Calculated properties

DFT (r2SCAN) run on tetragonal AgGa₆Sn (#123) finished: lattice constant a = 4.337 Å, lattice constant c = 8.091 Å, density = 7.036 g/cm³, mean distance to the nearest neighbour = 2.919 Å
DFT (r2SCAN) run on tetragonal TiAu₄ (#87), -1% biaxial strain in the (001) plane finished: lattice constant a = 6.468 Å, lattice constant c = 4.034 Å, density = 16.44 g/cm³, mean distance to the nearest neighbour = 2.815 Å, shortest distance from Au to its first shell of neighbours = 2.805 Å, longest distance from Au to its first shell of neighbours = 2.999 Å [expt.: unstrained TiAu4 (tI10, I4/m): a = 6.485, c = 4.002 Å]
PBE+U run on Tl2MnNiF7 (Imma) finished: lattice constant a = 7.777 Å, lattice constant b = 10.86 Å, lattice constant c = 8.314 Å
DFT (r2SCAN) run on tetragonal CaCoSn₂ (#129), at 6 GPa finished: lattice constant a = 4.212 Å, lattice constant c = 9.390 Å, density = 6.707 g/cm³, mean distance to the nearest neighbour = 2.759 Å, mean distance from the Sn site to its first shell of neighbours = 2.916 Å
DFT (r2SCAN) run on NaLaZr2O6 (P4/mmm) finished: lattice constant a = 4.088 Å, lattice constant c = 8.338 Å, density = 5.247 g/cm³, mean distance to the nearest neighbour = 2.216 Å
DFT (r2SCAN) run on orthorhombic Sr₂Pd₃O₅ (#65), at 15 GPa finished: lattice constant a = 4.004 Å, lattice constant b = 20.05 Å, lattice constant c = 3.142 Å, density = 7.565 g/cm³, mean distance to the nearest neighbour = 2.101 Å, mean distance from the Sr site to its 8 nearest neighbours = 2.551 Å
DFT (PBEsol) run on orthorhombic Fe₄PtNi (#65) finished: lattice constant a = 3.553 Å, lattice constant b = 11.23 Å, lattice constant c = 3.568 Å, density = 11.13 g/cm³, mean distance to the nearest neighbour = 2.517 Å, shortest distance from Ni to its first shell of neighbours = 2.517 Å
DFT (PBE) run on orthorhombic Dy₂PrFe₃Ga (#63) finished: lattice constant a = 4.279 Å, lattice constant b = 10.16 Å, lattice constant c = 12.89 Å